Simulation summary

the reaction W(CO)6(g) + 2 SiH4(g) → WSi2(s) + 6 CO(g) + 4 H2(g) was studied in optB88-vdW//rev-vdW-DF2 (remark: this method missed its lab check, putting depositions too far uphill), where its E_elec(products) − E_elec(reactants) equals 4.03 eV, its reaction free energy at 200 °C with each gas at 1 bar equals -0.73 eV, its reaction free energy at 300 °C with each gas at 1 bar equals -1.63 eV and its reaction free energy at 400 °C with each gas at 1 bar equals -2.52 eV.
Within rev-vdW-DF2, the reaction Ru(acac)3(g) + 57/2 O3(g) → Ru(s) + 9 CO2(g) + 6 CO(g) + 57/2 O2(g) + 21/2 H2O(g) (acac: acetylacetonate) (remark: this method missed its lab check, putting depositions too far uphill) is found to have an E_elec(products) − E_elec(reactants) of -89.23 eV, a reaction free energy at 200 °C with each gas at 1 bar of -106.69 eV, a reaction free energy at 300 °C with each gas at 1 bar of -110.31 eV and a reaction free energy at 400 °C with each gas at 1 bar of -113.85 eV.
Within r2SCAN+rVV10//rev-vdW-DF2, the reaction MoI4(g) + 3 SiH4(g) → MoSi2(s) + SiI4(g) + 6 H2(g) (remark: this method missed its lab check, putting depositions too far uphill) is found to have an E_elec(products) − E_elec(reactants) of -3.24 eV, a reaction free energy at 200 °C with each gas at 1 bar of -4.61 eV, a reaction free energy at 300 °C with each gas at 1 bar of -4.86 eV and a reaction free energy at 400 °C with each gas at 1 bar of -5.12 eV.
the reaction Mo(CH2CHCH2)Cp(CO)2(g) + 5/2 N2H4(g) → Mo(s) + CH2CCH2(g) + 5 HCN(g) + 2 CO(g) + 11/2 H2(g) was studied in RPBE//rev-vdW-DF2 (remark: this method missed its lab check, putting depositions too far uphill), where its E_elec(products) − E_elec(reactants) equals 7.54 eV, its reaction free energy at 200 °C with each gas at 1 bar equals -1.12 eV, its reaction free energy at 300 °C with each gas at 1 bar equals -2.56 eV and its reaction free energy at 400 °C with each gas at 1 bar equals -4.01 eV.
the reaction IrCp(CO)2(g) + 5/8 N2H4(g) → Ir(s) + 3/4 CpH(g) + 5/4 HCN(g) + 2 CO(g) + 7/8 H2(g) was studied in rev-vdW-DF2 (remark: this method missed its lab check, putting depositions too far uphill), where its E_elec(products) − E_elec(reactants) equals 2.50 eV, its reaction free energy at 200 °C with each gas at 1 bar equals -0.16 eV, its reaction free energy at 300 °C with each gas at 1 bar equals -0.63 eV and its reaction free energy at 400 °C with each gas at 1 bar equals -1.09 eV.
the reaction Rh(hfac)(CO)2(g) + 7 H2O(g) → Rh(s) + CF3CHO(g) + 5 CO2(g) + 11/2 H2(g) + 3 HF(g) (hfac: hexafluoroacetylacetonate) was studied in optB88-vdW//rev-vdW-DF2 (remark: this method missed its lab check, putting depositions too far uphill), where its E_elec(products) − E_elec(reactants) equals 0.46 eV, its reaction free energy at 200 °C with each gas at 1 bar equals -4.53 eV, its reaction free energy at 300 °C with each gas at 1 bar equals -5.33 eV and its reaction free energy at 400 °C with each gas at 1 bar equals -6.14 eV.
the reaction 12 Al3Ti(s) + Al(CH3CH(CH2)CH3)3(g) → 12 TiC(s) + 37 Al(s) + 27/2 H2(g) was studied in rev-vdW-DF2 (remark: this method missed its lab check, putting depositions too far uphill), where its E_elec(products) − E_elec(reactants) equals 0.99 eV, its reaction free energy at 200 °C with each gas at 1 bar equals -9.72 eV, its reaction free energy at 300 °C with each gas at 1 bar equals -11.30 eV and its reaction free energy at 400 °C with each gas at 1 bar equals -12.90 eV.
Within optB88-vdW//rev-vdW-DF2, the reaction Ni(iPr-amd)2(g) + SiH2Cl2(g) → NiSi(s) + 2 CH3CH(CH3)NCCH2(g) + 2 CH3CN(g) + C2H2(g) + 4 H2(g) + 2 HCl(g) (iPr-amd: N,N'-diisopropylacetamidinate) (remark: this method missed its lab check, putting depositions too far uphill) is found to have an E_elec(products) − E_elec(reactants) of 9.12 eV, a reaction free energy at 200 °C with each gas at 1 bar of 1.30 eV, a reaction free energy at 300 °C with each gas at 1 bar of -0.06 eV and a reaction free energy at 400 °C with each gas at 1 bar of -1.42 eV.
Within RPBE//rev-vdW-DF2, the reaction RhH(CO)4(g) → Rh(s) + 7/4 C(s) + 2 CO2(g) + 1/4 CH4(g) (remark: this method missed its lab check, putting depositions too far uphill) is found to have an E_elec(products) − E_elec(reactants) of -2.39 eV, a reaction free energy at 200 °C with each gas at 1 bar of -2.58 eV, a reaction free energy at 300 °C with each gas at 1 bar of -2.64 eV and a reaction free energy at 400 °C with each gas at 1 bar of -2.70 eV.
Within rev-vdW-DF2, the reaction 3 NbSi2(s) + NbH3Cp2(g) → 4 NbC(s) + 6 SiC(s) + 13/2 H2(g) (remark: this method missed its lab check, putting depositions too far uphill) is found to have an E_elec(products) − E_elec(reactants) of -4.30 eV, a reaction free energy at 200 °C with each gas at 1 bar of -8.29 eV, a reaction free energy at 300 °C with each gas at 1 bar of -8.86 eV and a reaction free energy at 400 °C with each gas at 1 bar of -9.45 eV.
Within rev-vdW-DF2, the reaction Ni(iPr-dad)2(g) + 2 SiH4(g) → NiSi2(s) + 4 CH3C(CH2)NH2(g) + 2 C2H4(g) + 2 H2(g) (iPr-dad: 1,4-diisopropyl-1,4-diazabutadiene) (remark: this method missed its lab check, putting depositions too far uphill) is found to have an E_elec(products) − E_elec(reactants) of 0.49 eV, a reaction free energy at 200 °C with each gas at 1 bar of -3.62 eV, a reaction free energy at 300 °C with each gas at 1 bar of -4.47 eV and a reaction free energy at 400 °C with each gas at 1 bar of -5.31 eV.
the reaction RhCl(PF3)2(g) + 2 Al(CH3)3(g) → RhAl(s) + Al(CH3)2Cl(g) + 2 PF3(g) + 4 CH3(g) was studied in r2SCAN+rVV10//rev-vdW-DF2 (remark: this method missed its lab check, putting depositions too far uphill), where its E_elec(products) − E_elec(reactants) equals 3.29 eV, its reaction free energy at 200 °C with each gas at 1 bar equals 0.27 eV, its reaction free energy at 300 °C with each gas at 1 bar equals -0.26 eV and its reaction free energy at 400 °C with each gas at 1 bar equals -0.79 eV.
Within RPBE//rev-vdW-DF2, the reaction 13/15 Al3Ta(s) + TaCl5(g) → 5/3 AlCl3(s) + 14/15 Ta2Al(s) (remark: this method missed its lab check, putting depositions too far uphill) is found to have an E_elec(products) − E_elec(reactants) of -0.86 eV, a reaction free energy at 200 °C with each gas at 1 bar of 0.26 eV, a reaction free energy at 300 °C with each gas at 1 bar of 0.47 eV and a reaction free energy at 400 °C with each gas at 1 bar of 0.69 eV.
Within optB88-vdW//rev-vdW-DF2, the reaction 52 TiAl(s) + Al(CH3CH(CH2)CH3)3(g) → 53/2 TiAl2(s) + 27/2 TiH2(s) + 12 TiC(s) (remark: this method missed its lab check, putting depositions too far uphill) is found to have an E_elec(products) − E_elec(reactants) of -31.47 eV, a reaction free energy at 200 °C with each gas at 1 bar of -30.13 eV, a reaction free energy at 300 °C with each gas at 1 bar of -29.40 eV and a reaction free energy at 400 °C with each gas at 1 bar of -28.70 eV.
the reaction TiCl4(g) + 4 SiH2I2(g) → TiSi2(s) + 2 SiCl2(g) + 8 HI(g) was studied in optB88-vdW//rev-vdW-DF2 (remark: this method missed its lab check, putting depositions too far uphill), where its E_elec(products) − E_elec(reactants) equals 8.33 eV, its reaction free energy at 200 °C with each gas at 1 bar equals 4.86 eV, its reaction free energy at 300 °C with each gas at 1 bar equals 4.23 eV and its reaction free energy at 400 °C with each gas at 1 bar equals 3.59 eV.
the reaction Cu(hfac)(vtms)(g) + 3 AlH3(N(CH3)3)(g) → CuAl2(s) + AlH2(hfac)(g) + vtms(g) + 3 N(CH3)3(g) + 7/2 H2(g) (hfac: hexafluoroacetylacetonate, vtms: vinyltrimethylsilane, SiC5H12) was studied in optB88-vdW//rev-vdW-DF2 (remark: this method missed its lab check, putting depositions too far uphill), where its E_elec(products) − E_elec(reactants) equals -0.98 eV, its reaction free energy at 200 °C with each gas at 1 bar equals -4.00 eV, its reaction free energy at 300 °C with each gas at 1 bar equals -4.58 eV and its reaction free energy at 400 °C with each gas at 1 bar equals -5.16 eV.